First-principles data

[HISS] HfTi2Fe3Ir2RhGa3 [#8] (remark: doubtful: it includes the strain energy of another functional's geometry): energy of mixing from HfTi2Fe3Rh3Ga3 and HfTi2Fe3Ir3Ga3 in the Imm2 structure = 1.406 meV/atom